Crystal & Symmetry & Case & Functional & Result & expt. \\
\hline
Mo$_{2}$Co$_{3}$Si$_{4}$ & Imm2 & +2.4% isotropic strain within the (001) plane & r2SCAN meta-GGA & length of lattice vector a 3.939 Å; b-axis lattice constant 11.87 Å; c-axis length 5.362 Å; density ρ 6.373 g/cm3; average nearest-neighbor distance ⟨d$_{NN}$⟩ 2.369 Å; shortest Mo–neighbor distance in the first coordination shell 2.377 Å & - \\
Hf$_{5}$TaC$_{6}$ & C2/m & - & r2SCAN meta-GGA & length of lattice vector a 5.634 Å; b-axis lattice constant 9.761 Å; c-axis length 5.635 Å; density ρ 13.02 g/cm3; average nearest-neighbor distance ⟨d$_{NN}$⟩ 2.280 Å; conventional-cell β 109.5 ° & - \\
Ti$_{3}$Cu$_{4}$ & I4/mmm & +1.5% uniaxial strain parallel to [110] & DFT (PBEsol) & length of lattice vector a 3.121 Å; c-axis length 19.44 Å; density ρ 6.975 g/cm3; average nearest-neighbor distance ⟨d$_{NN}$⟩ 2.556 Å; shortest Ti–neighbor distance in the first coordination shell 2.580 Å; longest Ti bond length in the first coordination shell 3.121 Å & unstrained Ti3Cu4 (Ti3Cu4 type, I4/mmm): a = 3.126 Å \\
La$_{2}$NiSn & Pnma & - & DFT (PBEsol) & length of lattice vector a 8.311 Å; b-axis lattice constant 4.500 Å; c-axis length 11.48 Å; density ρ 7.045 g/cm3; average nearest-neighbor distance ⟨d$_{NN}$⟩ 2.749 Å & - \\